Calculated properties

At the r2SCAN+rVV10 level, a surface Al atom (bonded to 3 O, and to N of the adsorbate; 0.3 Å above the adsorbate-free surface's top heavy atom; one of 3 alike) beside intact adsorbed Zr(NEtMe)4 on pristine α-Al2O3(0001) (coverage 0.73 per nm²) shows a shortest bond length Al-O of 1.71 Å, a longest bond length Al-O of 1.78 Å and a bond length Al-N (to the adsorbate) of 1.90 Å.